Simulation summary

Compound	System	Theory	Remark	Oxygen K-edge photoabsorption onset (defined by σ reaching 0.25 Mb) [eV]	Center of gravity of the O K-edge absorption from 528 to 548 eV [eV]	O K-edge XANES peak energy (peak 1 of 3) [eV]	E$_{peak}$ (O K-edge XAS, 2nd of 3 peaks) [eV]	Oxygen K-edge NEXAFS peak position (3rd peak out of 3) [eV]
amorphous InGaZnO4	O atom (neighbours Ga at 1.95 Å (which has 3 O), Ga at 1.96 Å (5 O), In at 2.06 Å (4 O); 2.37 Å from the defect) at an O vacancy (charge 0; the missing O was bonded to 2 In, 1 Ga and 1 Zn; nearest metals Ga at 1.4 Å, In at 2.0 Å, Zn at 2.5 Å, In at 2.7 Å and Zn at 3.2 Å), 1 eV broadening, energy scale calibrated to ZnO's measured peak	LAK with a full core hole on r²SCAN geometries	such values missed their lab check; a learned potential made the glass	531.45	538.69	533.4	537.8	541.0